Formula & System & Theory & Remark & Result \\
\hline
Ir(CH$_2$CH)(acac) surface species on the (100) facet of Ir & acac: acetylacetonate & optB88-vdW//rev-vdW-DF2 & the same calculation in rev-vdW-DF2 missed its lab check & formation energy relative to Ir(s), CH$_4$(g), H$_2$O(g) and H$_2$(g) 5.42 eV \\
CHC(C)CHCHC on Al-terminated Ni$_2$Al$_3$(10$\bar{1}$1) & - & rev-vdW-DF2 & this method missed its lab check & formation energy relative to CH$_4$(g) and H$_2$(g) 7.14 eV \\
NH2 adsorbed on Ru(0001) precovered with 5.9 Cl per nm² & 1.02 nm² cell & rev-vdW-DF2 & this method missed its lab check on clean surfaces & formation energy relative to NH$_3$(g) and H$_2$(g) -0.51 eV; change in adsorption energy relative to the clean surface (positive = weaker binding) 0.24 eV \\
H_i in the interfacial region of HfO$_2$ on Si(001) & 0.1 Å into the amorphous HfO2 from interface 2, the lower (001) face of Si against HfO2, bonded to 2 Si at charge +1, bonded to 1 Si at charge -1, Fermi level at the VBM of Si, against H2 molecules & r2SCAN meta-GGA & one site in one model; not checked against measurements & formation energy of the +1 charge state 0.49 eV; formation energy of the -1 charge state 0.83 eV \\